Computed values

Crystal, Space group, System, Theory, Remark, Result
bare Ag(111), -, "ordered monolayer of the alcohol C8H18O (R-OH → RO* + ½ H2, R = octyl)", optB88-vdW on rev-vdW-DF2 geometries, "not checked against measurements; a small difference, which magnifies errors", differential reaction energy per molecule from 3.97 to 4.63 molecules/nm² (negative = favorable) -1.0 eV; differential reaction energy per molecule from 4.63 to 5.56 molecules/nm² (negative = favorable) -0.5 eV
HfO2, Pca21, "N on O's site next to Zr on Hf's site, charge +3, at a 3-fold site of O, C1 symmetry", PBEsol at r²SCAN's lattice, -, ⟨d(N–O)⟩ over 2 O neighbors of the defect N 1.444 Å
a-ZrSiO4, -, "one H2O molecule, lowest-energy interstitial site of one cell, centre 2.39 Å from the nearest pristine host atom, shortest contact with the host H···O 2.00 Å", rev-vdW-DF2 on r²SCAN+rVV10 geometries, "not checked against measurements; a learned potential made the glass; bonds of the glass change; for the intact gas, which may also react with the glass", incorporation energy relative to the isolated gas species (negative if bound) -1.04 eV
tetragonal (P42/nmc) ZrO2 with Y on 6.25% of the cation sites and Mo on 3.12% of the cation sites, -, "stress-free, one quasi-random Zr29Y2MoO64 cell", r²SCAN+rVV10, -, effective coordination of Y atoms 7.7; average bond distance of Y to its bonded neighbors 2.309 Å; effective coordination of Zr atoms 6.7; average bond distance of Zr to its bonded neighbors 2.156 Å; effective coordination of Mo atoms 4.0; average bond distance of Mo to its bonded neighbors 1.800 Å